Calculated properties

Q: What does PBEsol give for a Zr_Hf[0] center (site 1 of 3) in hafnium zirconium nitride (Hf5ZrN6) (C2/m, monoclinic) (36-atom cell)?
A: The mean outward NN displacement Δr around the defect is 0.037 angstrom and the maximum host-atom displacement is 0.040 angstrom.

Task: estimate the PET-MAD-S 1.6 (machine-learned potential) result for an In_Si center (site 2 of 2) in SnSi2Ge3 (P3m1, trigonal) (1 in 8).
Answer: substitution energy E_sub 0.10 eV

Q: What does RPBE give for Ti3Co3Ge2Si (P-6)?
A: The electronic density of states near the Fermi level (within about 0.4 eV) is 0.745 states/eV per atom.

Q: What does TPSS give for the (100) face of In2Ga3PAs4 (I-4m2, tetragonal) (4.1 Å film)?
A: The calculated smallest direct gap is 1.322 eV.

Q: What does PBE give for Hf3Ge3N4O6 (Amm2, orthorhombic) (remark: doubtful)?
A: The reciprocal of the direction-averaged inverse hole effective mass is 0.822 mₑ.

Q: What does PBE give for an ultrathin sheet of Hf2S2SeTe (remark: doubtful: the gap is so narrow that the bands may be crossed or inverted)?
A: The calculated band gap is 0.06 eV.

Task: estimate the HSE06 result for AlBAs2 (R3m, rhombohedral).
Answer: calculated smallest direct gap 1.469 eV

Q: What does optB88-vdW give for MoSeTe (P-3m1)?
A: The mean atomic volume is 24.5 A^3/atom.

Task: estimate the PBEsol result for Zn2STe (R3m).
Answer: E_f -0.53 eV/atom

Q: What does PBE give for Ge3Si3N8 (Pm) (remark: doubtful)?
A: The E_f is -0.56 eV/atom.

Task: estimate the rev-vdW-DF2 result for an ultrathin sheet of CrPCl (P3m1, trigonal) (4 layers).
Answer: cleavage energy E_cl 0.44 J/m²

Task: estimate the PBE result for RuSeTe (Pmn21, orthorhombic).
Answer: mean atomic volume 21.0 A^3/atom